According to dielectric-dependent r2SCAN hybrid on r2SCAN geometries, interstitial S at the Lomer edge dislocation in Si (Fd-3m) (Burgers vector 1/2⟨110⟩, line along ⟨110⟩, glide plane (001), core structure: 5/7 ring, one defect per 15.4 Å of line) (remark: the same calculation in r2SCAN missed its lab check; the crystal between the cell's cores is strongly sheared) has a binding energy to the dislocation in charge state 0 (positive = attractive) of 2.92 eV.